{"formula": "freestanding HfO2 membrane with (-111) faces and 6 cation layers, derived from the monoclinic P21/c polymorph", "case": "2×1 cell, bare, doped with 2 Al for Hf and 1 O vacancy per 87 Å² cell, dopants in the outermost cation layer", "xc": "r²SCAN+rVV10", "remark": "not checked against measurements; the k-mesh can miss a band edge", "depth of the valence band maximum below the vacuum level of the face near the dopants [eV]": 6.39, "E_vac − E_VBM at the far surface [eV]": 6.85, "EEA at the dopant-side face [eV]": 2.19, "electron affinity Eea of the film face away from the dopants [eV]": 2.65, "computed energy band gap (counting any surface states) [eV]": 4.20}
{"formula": "m-hafnia", "case": "S_O defect, charge -1, spin 1/2, on the O site with 3 Hf at a mean 2.08 Å, about C1 symmetry, nucleus: S with 3 Hf at 2.37 to 2.52 Å and 2 O at 2.66 to 2.70 Å, part of the defect, 2.39 Å from the atom with the most spin", "xc": "r²SCAN on HSE06 geometries", "³³S quadrupolar coupling constant CQ [MHz]": -6.83, "local spin population from Voronoi analysis [electrons]": 0.014}
{"formula": "O-site N in amorphous In-Ga mixed oxide ([In]:[Ga] = 1:2)", "case": "on a host O site, original nearest neighbours Ga (1.84 Å), Ga (1.88 Å) and In (2.17 Å)", "xc": "DFT-r2SCAN", "remark": "a learned potential made the glass; not checked against measurements, and a related check on crystals missed; a single hole may be bound too weakly; one site in one model; includes a lasting rearrangement of the glass", "effective two-electron correlation energy (U_eff) [eV]": 0.21}
{"formula": "gaseous LiCl", "case": "name: lithium chloride", "xc": "binary-encounter-Bethe (BEB) theory on Hartree-Fock orbitals with an ωB97M-V threshold", "remark": "not checked against measurements", "10 eV total electron ionisation (EI) cross-section [Å²]": 0.00498, "12 eV total electron ionisation (EI) cross-section [Å²]": 0.797, "15 eV total electron ionisation (EI) cross-section [Å²]": 2.10, "20 eV total electron ionisation (EI) cross-section [Å²]": 3.66, "30 eV total electron ionisation (EI) cross-section [Å²]": 5.27, "50 eV total electron ionisation (EI) cross-section [Å²]": 6.17}
{"formula": "polar orthorhombic Hf0.5Zr0.5O2(111) thin film (space group Pca2_1) with silver (111) top and bottom electrodes shorted together", "case": "film thickness 6 cation planes, chemically ordered alloy, face-centered cubic silver strained in-plane to match the film, atomically sharp interfaces, single-domain state, P measured from cubic fluorite", "xc": "PBEsol with a finer k-mesh on r²SCAN+rVV10 geometries", "remark": "the same calculation in r2SCAN+rVV10 missed its lab check; the electrode is strained by up to 6.6%; an electrode reconstructed; includes any change in the interface's bonding", "change in electron Schottky barrier height on polarization reversal (P away from minus toward the electrode) [eV]": 0.65}
{"formula": "unmodified copper (100)", "case": "ordered monolayer of the carboxylic acid C13H26O2 (R-COOH → RCOO* + ½ H2, R = dodecyl), areal density 4.51 nm⁻², 2-molecule supercell", "xc": "rev-vdW-DF2", "n(gauche) for the tail bonds [per cell]": 0, "average number of bonds formed with the substrate [per molecule]": 2.5, "average O(molecule)–Cu(surface) bond distance [angstrom]": 2.03}
{"formula": "Σ5 (310)[001] symmetric tilt GB in CsCl-type NiAl with Mn on Al sites", "case": "boundary loaded with 3.86 solute atoms per nm²", "xc": "DFT (LDA)", "Mn impurity moment [μ_B]": 3.54}
{"formula": "a single Ru adatom at an A step (with a square microfacet), with Zn in every third site of its edge, of Ru(0001)", "xc": "transition-state theory on PBEsol", "remark": "the same calculation in r2SCAN+rVV10 missed its lab check on barriers; the adatom is metastable, as it's lower once it enters or rearranges the surface; the added element's arrangement is assumed", "hopping rate per path along the step edge, at its foot, at 25 °C [s⁻¹]": 3.4e-17, "hopping rate per path along the step edge, at its foot, at 100 °C [s⁻¹]": 2.8e-11, "hopping rate per path along the step edge, at its foot, at 250 °C [s⁻¹]": 0.00016, "hopping rate per path along the step edge, at its foot, at 400 °C [s⁻¹]": 0.86}
{"formula": "low-density a-InGaZnO4 model with ρ = 5.24 g·cm⁻³", "case": "O atom (bonded to 1 In, 2 Ga and 1 Zn; 3.29 Å from the defect) at interstitial H (charge +1; as a hydroxyl; nearest metals In at 2.6 Å, Zn at 2.6 Å, Ga at 2.7 Å, In at 2.8 Å and Zn at 2.8 Å)", "xc": "DFT-r2SCAN", "remark": "such values missed their lab check; a learned potential made the glass", "electric quadrupole coupling constant C_Q of the O-17 nucleus [MHz]": 4.91, "ηQ": 0.23}
{"formula": "CH3N(C)CH2* → CH3N(C)CH* + H* on W(110)", "xc": "harmonic transition-state theory on rev-vdW-DF2", "remark": "this method missed its lab check on barriers", "log10 of the forward rate constant in s⁻¹ at 200 °C": 9.7, "log10 of the forward rate constant in s⁻¹ at 300 °C": 10.3, "log10 of the forward rate constant in s⁻¹ at 400 °C": 10.8, "common logarithm of the rate constant of the back reaction in s⁻¹ per site, at 300 °C and unit coverages": 5.2}
{"formula": "α-cristobalite SiO2(101) with 4.9 single silanols per nm²", "case": "reaction O-Hf(C5H5)(NMe2)2* + H2O → O-Hf(NMe2)2(OH)* + CpH (co-reactant's ligand exchange; following O-H* + HfCp(NMe2)3 → O-Hf(C5H5)(NMe2)2* + HNMe2; the grafted Hf is bonded to one O of the surface), 1.63 nm² cell", "xc": "r²SCAN+rVV10", "remark": "not checked against measurements", "energy of adsorption before reaction, with negative values for bound states [eV]": -0.79, "E_rxn (separated products vs. separated reactants) [eV]": 0.20, "reaction energy at the most stable site found, from separated reactants to separated products [eV]": 0.14, "E(adsorbed products) − E(separated reactants), before desorption [eV]": -0.29, "energy of desorption of the gaseous product [eV]": 0.49}
{"formula": "the gas-phase reaction CH3CH2OH + Si(NH2)(OSiH3)3 → NH3 + Si(OSiH3)3(OCH2CH3)", "case": "second reactant: a molecular model of an amino group on oxide; surface modeled: silicon oxynitride", "xc": "transition-state theory with Eckart tunneling on r²SCAN-D4//ωB97X-D3(BJ)", "remark": "not checked against measurements", "decadic logarithm of the reaction rate constant in cm³ per molecule per second at 100 °C in the high-pressure limit": -23.9, "decadic logarithm of the reaction rate constant in cm³ per molecule per second at 200 °C in the high-pressure limit": -22.4, "decadic logarithm of the reaction rate constant in cm³ per molecule per second at 300 °C in the high-pressure limit": -21.4, "decadic logarithm of the reaction rate constant in cm³ per molecule per second at 400 °C in the high-pressure limit": -20.7}
{"formula": "bare TiN(100)", "case": "Ru atom (in C5H5Ru; bonded to 5 C, and to N of the surface) of the adsorbed product of the step RuCp2 → Ru(C5H5)* + C5H5*, coverage 0.86 per nm²", "xc": "RPBE ΔSCF on r²SCAN+rVV10 geometries", "remark": "not checked against measurements; the product may have lower forms; less sure for a transition metal in a compound", "core-level Ru 3d5/2 binding-energy shift (relative to Ru bonded to 10 C in gaseous RuCp2, after adding the adsorbate-free surface's work function) [eV]": -3.49}
{"formula": "reactant complex of the gas-phase abstraction Ru(C2H5)Cp(CO)2 + CH3 → Ru(CH3CH)Cp(CO)2 + CH4", "case": "calculated as a doublet", "xc": "ωB97M-V//ωB97X-D3(BJ)", "remark": "not checked against measurements", "H − H(separated reactants) at 298 K [kJ/mol]": -2.1}
{"formula": "gaseous BH2(OH2)", "case": "name: aquadihydridoboron", "xc": "ωB97M-V//ωB97X-D3(BJ)", "remark": "the neutral has a lower form", "energy of the relaxed cation relative to the cation at the neutral geometry [eV]": -1.14}
{"formula": "gaseous bis(acetylacetonato)nickel (Ni(acac)2)", "case": "C atom (bonded to 3 H and C; one of 4 alike), isolated molecule", "xc": "r²SCAN+rVV10", "d(C–H) [angstrom]": 1.09, "C–C bond length [angstrom]": 1.50}
{"formula": "SiO2 on the polar faces of GaN", "case": "N atom (bonded to 1 H at 1.00 Å and 3 Ga at 1.95 to 1.96 Å; bonded to the added H; 6.2 Å into the GaN from the interface at the N face (000-1) of GaN) at interstitial H (charge +1; 5.2 Å into the GaN from the interface at the N face (000-1) of GaN) in a stack", "xc": "DFT-HSE06", "remark": "one small model of the interface", "ground-state intrinsic atomic orbital (IAO) charge on the nitrogen atom [e]": -0.79}
{"formula": "otherwise H-covered Si(001)-2×1, strained by +3.0% in its plane", "case": "reaction Cl* + H* → HCl(g) (recombinative desorption) with one atom from each of two neighbouring top atoms that aren't dimerised (SiH-Cl and SiH-H), 2.51 nm² cell", "xc": "RPBE//r²SCAN+rVV10", "remark": "r2SCAN+rVV10 missed its lab check on barriers; a lower path may exist", "barrier height [eV]": 2.09, "reverse reaction barrier relative to the adsorbed product state [eV]": 1.49}
{"formula": "the aqueous equilibrium [VO(H2O)5]²⁺ + Cl⁻ ⇌ [VOCl(H2O)4]⁺ + H2O", "xc": "PBE0-D3(BJ)/SMD//B3LYP-D4 with 12 explicit outer waters", "remark": "the same calculation in ωB97M-V/SMD missed its lab check; the method's mean absolute error on like measurements is 2.2 log units; a structure keeps a stray imaginary mode", "log K for binding at 25 °C": -0.3}
{"formula": "fluorinated monoclinic ZrO2(001) with 7.5 bridging F/nm², after adsorption of 0.9 HF/nm²", "case": "removal of one surface atom as ZrF4(g), 1.07 nm² surface cell", "xc": "r²SCAN+rVV10", "remark": "not checked against measurements; an upper bound", "removal energy of the most easily removed site found, with surface species providing any ligands [eV]": 5.22}
{"formula": "hexagonal Zr5Pb3Te", "sg": "P6_3/mcm", "case": "geometry optimized at the r²SCAN level", "xc": "DFT-PBEsol", "⟨vF⟩ [×10⁵ m/s]": 3.58}
{"formula": "gas-phase reaction [Ga(NHtBu)3]2 → 2 Ga(NHtBu)3", "xc": "r²SCAN-D4//PBE0-D3(BJ)", "remark": "not checked against measurements", "ΔH_diss(298 K) [kJ/mol]": 163.4}
{"formula": "zinc blende GaN with B on 4.17% of the cation sites", "case": "stress-free, one quasi-random Ga46B2N48 cell", "xc": "r²SCAN+rVV10", "remark": "not checked against measurements", "unit-cell edge length a [angstrom]": 4.453}
{"formula": "aqueous hydrolysis of Si(OH)3-OH at the Si–O linkage", "case": "pure water, 3 explicit water molecules added, via the associative pathway", "xc": "LC-ωPBE-D3(BJ)/SMD//B3LYP-D4", "remark": "this method missed its lab check; the change with temperature is unreliable", "log10 of the per-bond transition state theory rate in s⁻¹ at 80 °C in pure H2O": -2.3, "log10 of the per-bond transition state theory rate in s⁻¹ at 160 °C in pure H2O": -1.3}
{"formula": "amorphous mixed oxide of indium, gallium and zinc in the atomic proportions 3:1:2", "case": "O atom (of a hydroxyl; neighbours Zn at 2.01 Å (which has 4 O), Ga at 2.04 Å (5 O), Zn at 2.23 Å (5 O); H at 0.987 Å; 0.99 Å from the defect) at interstitial H (charge +1; as a hydroxyl; nearest metals In at 2.5 Å, Zn at 2.5 Å, Zn at 2.5 Å, Ga at 2.7 Å and Ga at 3.0 Å)", "xc": "r²SCAN ΔSCF", "remark": "a learned potential made the glass; without the cell's charged background, about 0.2 eV higher per unit of positive charge", "O 1s core-level shift (CLS) from the mean O binding energy in the pristine film [eV]": 1.36}
{"formula": "gas-phase oxidative addition CoCp(CO) + H2 → CoH2Cp(CO)", "xc": "ωB97M-V//ωB97X-D3(BJ)", "remark": "this method missed its lab check on activation energies", "singlet TS enthalpy at 298 K with respect to the isolated reactants (step 2 of 2) [kJ/mol]": -14.0}
{"formula": "orthorhombic disilicon dinitride oxide", "sg": "Cmc2_1", "case": "V_N defect, charge +2, spin 1/2, about C1 symmetry, nucleus: Si with 1 O at 1.59 Å and 2 N at 1.68 to 1.69 Å, 3.09 Å from the atom with the most spin", "xc": "DFT-HSE06", "remark": "this charge is never the stable one; the isotropic part lacks core polarization", "weakest principal silicon-29 hyperfine coupling [MHz]": -118, "²⁹Si principal hyperfine coupling constant (intermediate in magnitude) [MHz]": -119, "²⁹Si A-tensor eigenvalue of greatest magnitude [MHz]": -177}
{"formula": "single W atom on Se-deficient freestanding monolayer 1T-HfSe2, with a closest pair of Se atoms removed from the top and bottom surfaces", "xc": "rev-vdW-DF2 on r²SCAN+rVV10 geometries", "remark": "not checked against measurements; may not be converged; the empty opening is metastable; assumes that the spin changes freely", "activation energy for penetration of the sheet from the site where it lands [eV]": 1.13}
{"formula": "a-TiO2 with a surface OH coverage of 4.1 per nm²", "case": "reaction MoCl5 → MoCl4* + Cl* at a full inhibitor layer of acetylacetone (enol) (bound by Hacac + OH* → C5H7O2* + H2O; 2.0 per nm²), 1.46 nm² supercell", "xc": "HSE06-D3(BJ)//r²SCAN+rVV10", "remark": "not checked against measurements; from a constrained structure, not a true saddle; one patch of a glass that a learned potential made; the top may be a constrained point on the way into the layer", "TS energy relative to separated reactants [eV]": -1.03, "change in transition-state energy due to the inhibitor (inhibited − uninhibited, most favorable site on each) [eV]": 0.54}
{"formula": "Mo-doped ZnO (P63mc, 6.25% of Zn sites substituted, 2.6×10²¹ cm⁻³)", "case": "non-SOC calculation, ordered array of neutral impurities, host at its undoped r2SCAN lattice constants", "xc": "DFT-r2SCAN", "remark": "the same calculation in HSE06 missed its lab check", "computed doping-induced band gap change between the host-like band edges [eV]": -0.020}
{"formula": "Mn adatom on freestanding 1T-PtSe2 (monolayer) with an isolated Pt vacancy", "xc": "RPBE on r²SCAN+rVV10 geometries", "remark": "the same calculation in r2SCAN+rVV10 missed its lab check; may not be converged; the atom pulls one of the sheet's from its place; a much deeper state that heals the lattice may be missing", "Eb at the lowest-energy site, relative to the free atom (positive = bound) [eV]": 6.44, "lowest-energy-site energy with respect to an adatom on the pristine monolayer [eV]": -5.02}
{"formula": "reaction Cu(hfac)2* → Cu(hfac)* + hfac* on Al-terminated θ-CuAl2(001) precovered with 15.9 Al per nm²", "case": "1.83 nm² cell, hfac: hexafluoroacetylacetonate", "xc": "harmonic transition-state theory on r²SCAN+rVV10//rev-vdW-DF2", "remark": "the same calculation in rev-vdW-DF2 missed its lab check on clean surfaces' barriers; may be too fast, as any rise to the separated fragments isn't counted", "log10 of the reactive sticking probability at 300 °C": 0.0}